Simulation summary

Q: What does HSE give for a neutral Al-on-Ga antisite in Sc2GaAl2N5 (R-3m) (40-atom cell, from the pure elements) (remark: doubtful: it includes the strain energy of another functional's geometry)?
A: The formation energy is -2.38 eV.

Q: What does optB88-vdW give for a neutral Cl-site vacancy (site 3 of 3) in C3Se2Cl4 (#11) (36-atom supercell)?
A: The calculated HOMO-LUMO gap is 0.847 eV.